First-principles data

Within r2SCAN + spin-orbit coupling + Boltzmann transport with a constant mean free path, NiPdP in P-62m (r2SCAN structure) (remark: the same calculation in r2SCAN missed its lab check; a component's sign depends on the scattering that is assumed) is found to have an ordinary weak-field Hall coefficient at 295 K (negative if electron-like) (field along a) of 1.13 ×10⁻¹⁰ m³/C, an ordinary weak-field Hall coefficient at 295 K (negative if electron-like) (field along c) of 1.23 ×10⁻¹⁰ m³/C and an ordinary weak-field Hall coefficient at 295 K (negative if electron-like) (averaged over directions) of 1.16 ×10⁻¹⁰ m³/C.